Within DFT-PBEsol, cubic perovskite NbO₃Sr (space group Pm3̄m) (-2% uniaxial strain along [001]) is found to have a density of 5.919 g/cm³, a mean distance to the nearest neighbour of 2.158 Å, a shortest distance from Sr to its first shell of neighbours of 2.819 Å, a longest distance from Sr to its first shell of neighbours of 2.853 Å and a mean transverse strain of 0.426 %. Within DFT-PBEsol, YInN2 (space group R-3m) is found to have a density of 7.192 g/cm³, a mean distance to the nearest neighbour of 2.374 Å, a lattice constant a of 3.407 Å, a lattice constant c of 15.96 Å and a mean distance from the Y site to its 6 nearest neighbours of 2.377 Å.